DFT results

Au4Li3NaBr8 [R-3m, No. 166] ((0001)-plane biaxial strain: +2.4%) was studied in DFT (PBEsol), where its energy difference ΔE with respect to the unstrained lattice equals 1.629 meV atom⁻¹ and its mean in-plane stress σ∥ (positive = tensile) equals 0.411 GPa.